DFT results

## TiAl (101)/CaO (001) (rock salt type) interface
r2SCAN+rVV10 results
film–substrate separation: 2.43 Å

## Rh(111) on HfO2(111) (baddeleyite structure)
r2SCAN+rVV10 results
film–substrate separation: 1.73 Å

## Sb (0001)/BaO-ended BaTiO3 (001) (cubic perovskite type) interface
r2SCAN+rVV10 results
film–substrate separation: 3.72 Å

## Ag (001)/LaAlO3 (10−10) (rhombohedral perovskite type) interface
r2SCAN+rVV10 results
film–substrate separation: 1.88 Å